Simulation summary

* interstitial O near the SiO2/Si0.5Ge0.5(001) interface, with the Si0.5Ge0.5 strained to Si, depth 1.7 Å in Si0.5Ge0.5 (interface 1), 2-fold Si coordination for q = 0, 3-fold for q = -2: HISS (remark: one site in one model; shallow levels aren't counted) lowest-energy charge state over the entire Si0.5Ge0.5 bandgap 0.00 e